First-principles data

Fe3Mn (Imm2)
functional: r²SCAN
unscreened free-carrier plasma energy ħω_p: 6.14 eV
lowest principal unscreened plasma frequency: 5.85 eV
energy of the lowest plasmon mode: 15.12 eV
LSPR quality factor −ε′/ε″ (λ = 633 nm): 0.06
opaque-surface solar absorptance α_sol: 38 %
visible light transmittance of a 10 nm film: 25 %

In5Au2Zr4 (P2/m)
functional: r²SCAN
unscreened free-carrier plasma energy ħω_p: 3.26 eV
lowest principal unscreened plasma frequency: 2.09 eV
energy of the lowest plasmon mode: 13.49 eV
opaque-surface solar absorptance α_sol: 44 %
visible light transmittance of a 10 nm film: 22 %
spectral extent of optical hyperbolicity: 0.00 eV

GaAu8Ag4 (Pmm2)
functional: r²SCAN
unscreened free-carrier plasma energy ħω_p: 5.56 eV
lowest principal unscreened plasma frequency: 4.92 eV
LSPR quality factor −ε′/ε″ (λ = 633 nm): 3.2
opaque-surface solar absorptance α_sol: 19 %
visible light transmittance of a 10 nm film: 49 %
spectral extent of optical hyperbolicity: 0.00 eV

MgTi4GaN2 (P-6m2)
functional: r²SCAN
unscreened free-carrier plasma energy ħω_p: 2.41 eV
lowest principal unscreened plasma frequency: 1.67 eV
energy of the lowest plasmon mode: 15.04 eV
opaque-surface solar absorptance α_sol: 46 %
visible light transmittance of a 10 nm film: 24 %
spectral extent of optical hyperbolicity: 0.00 eV

PdScCa (P4/nmm)
functional: r²SCAN
unscreened free-carrier plasma energy ħω_p: 3.22 eV
lowest principal unscreened plasma frequency: 2.71 eV
energy of the lowest plasmon mode: 10.47 eV
LSPR quality factor −ε′/ε″ (λ = 633 nm): 0.56
opaque-surface solar absorptance α_sol: 46 %
visible light transmittance of a 10 nm film: 44 %

Y2PS (R-3m)
functional: r²SCAN
unscreened free-carrier plasma energy ħω_p: 5.18 eV
lowest principal unscreened plasma frequency: 4.89 eV
energy of the lowest plasmon mode: 1.86 eV
interband threshold energy Eib: 0.54 eV
width of the transparency window above the plasmon: 0.41 eV
opaque-surface solar absorptance α_sol: 47 %

YPdAuSi2 (I-4m2)
functional: r²SCAN
unscreened free-carrier plasma energy ħω_p: 5.46 eV
lowest principal unscreened plasma frequency: 4.98 eV
energy of the lowest plasmon mode: 15.13 eV
LSPR quality factor −ε′/ε″ (λ = 633 nm): 0.05
opaque-surface solar absorptance α_sol: 44 %
visible light transmittance of a 10 nm film: 34 %

Pd2Zr2Sc (P4/mbm)
functional: r²SCAN
unscreened free-carrier plasma energy ħω_p: 2.68 eV
lowest principal unscreened plasma frequency: 2.53 eV
energy of the lowest plasmon mode: 11.97 eV
LSPR quality factor −ε′/ε″ (λ = 633 nm): 0.33
opaque-surface solar absorptance α_sol: 40 %
visible light transmittance of a 10 nm film: 30 %

Ba2CuAg (Amm2)
functional: r²SCAN
unscreened free-carrier plasma energy ħω_p: 3.58 eV
lowest principal unscreened plasma frequency: 2.93 eV
energy of the lowest plasmon mode: 5.59 eV
LSPR quality factor −ε′/ε″ (λ = 633 nm): 0.72
opaque-surface solar absorptance α_sol: 43 %
visible light transmittance of a 10 nm film: 47 %

Ga3Rh4MgSr2 (P-4m2)
functional: r²SCAN
unscreened free-carrier plasma energy ħω_p: 3.21 eV
lowest principal unscreened plasma frequency: 2.57 eV
energy of the lowest plasmon mode: 12.45 eV
LSPR quality factor −ε′/ε″ (λ = 633 nm): 0.30
opaque-surface solar absorptance α_sol: 39 %
visible light transmittance of a 10 nm film: 28 %

PtNi4La2Ge3 (P-4m2)
functional: r²SCAN
unscreened free-carrier plasma energy ħω_p: 4.06 eV
lowest principal unscreened plasma frequency: 2.22 eV
energy of the lowest plasmon mode: 14.42 eV
LSPR quality factor −ε′/ε″ (λ = 633 nm): 0.30
opaque-surface solar absorptance α_sol: 42 %
visible light transmittance of a 10 nm film: 32 %

SnGa14Zn (P4/mmm)
functional: r²SCAN
unscreened free-carrier plasma energy ħω_p: 10.66 eV
lowest principal unscreened plasma frequency: 10.42 eV
energy of the lowest plasmon mode: 13.63 eV
LSPR quality factor −ε′/ε″ (λ = 633 nm): 3.1
opaque-surface solar absorptance α_sol: 8 %
visible light transmittance of a 10 nm film: 8 %